rev-vdW-DF2 with HSE06 band edges gives interstitial Co in rhombohedral Bi2Se3 [R-3m] (with the pure elements as reservoirs) (remark: a lower state may be missing; not checked against measurements) a formation energy with the Fermi level at midgap of 0.90 eV and a most stable charge state with the Fermi level at midgap of 2 e.